DFT (r2SCAN) run on calcite-type GaBO3 [R-3c], temperature: 300 finished: lattice thermal conductivity in its best direction at 300 K by the Boltzmann equation in r2SCAN = 17.50 W/(m K), mean lattice thermal conductivity with one isotope of each element at 300 K by the Boltzmann equation in r2SCAN = 17.45 W/(m K), share of the heat-carrying phonons' scattering that is by four-phonon collisions at 300 K by the Boltzmann equation in r2SCAN = 2.9 %, free path beyond which half of the heat is carried at 300 K by the Boltzmann equation in r2SCAN = 39.1 nm, lattice thermal conductivity along a at 300 K by the Boltzmann equation in r2SCAN = 16.92 W/(m K), lattice thermal conductivity along b at 300 K by the Boltzmann equation in r2SCAN = 16.92 W/(m K)
DFT (r2SCAN) run on KTaWSi₄N₈ [Pmm2], temperature: 300 finished: lattice thermal conductivity in its best direction at 300 K by the Boltzmann equation in r2SCAN = 73.05 W/(m K), mean lattice thermal conductivity with one isotope of each element at 300 K by the Boltzmann equation in r2SCAN = 52.94 W/(m K), share of the heat-carrying phonons' scattering that is by four-phonon collisions at 300 K by the Boltzmann equation in r2SCAN = 4.9 %, free path beyond which half of the heat is carried at 300 K by the Boltzmann equation in r2SCAN = 67.4 nm, lattice thermal conductivity along a at 300 K by the Boltzmann equation in r2SCAN = 1.98 W/(m K), lattice thermal conductivity along b at 300 K by the Boltzmann equation in r2SCAN = 73.05 W/(m K)
DFT (r2SCAN) run on CaYB₃O₇ [Cmm2], temperature: 300 finished: lattice thermal conductivity in its best direction at 300 K by the Boltzmann equation in r2SCAN = 12.79 W/(m K), mean lattice thermal conductivity with one isotope of each element at 300 K by the Boltzmann equation in r2SCAN = 12.04 W/(m K), share of the heat-carrying phonons' scattering that is by four-phonon collisions at 300 K by the Boltzmann equation in r2SCAN = 2.8 %, free path beyond which half of the heat is carried at 300 K by the Boltzmann equation in r2SCAN = 74.9 nm, lattice thermal conductivity along a at 300 K by the Boltzmann equation in r2SCAN = 12.37 W/(m K), lattice thermal conductivity along b at 300 K by the Boltzmann equation in r2SCAN = 10.68 W/(m K)
DFT (r2SCAN) run on zirconium tin oxide ZrSn₂O₆ [Cmmm], temperature: 300 finished: lattice thermal conductivity in its best direction at 300 K by the Boltzmann equation in r2SCAN = 37.56 W/(m K), mean lattice thermal conductivity with one isotope of each element at 300 K by the Boltzmann equation in r2SCAN = 28.46 W/(m K), share of the heat-carrying phonons' scattering that is by four-phonon collisions at 300 K by the Boltzmann equation in r2SCAN = 4.0 %, free path beyond which half of the heat is carried at 300 K by the Boltzmann equation in r2SCAN = 65.6 nm, lattice thermal conductivity along a at 300 K by the Boltzmann equation in r2SCAN = 22.95 W/(m K), lattice thermal conductivity along b at 300 K by the Boltzmann equation in r2SCAN = 22.27 W/(m K)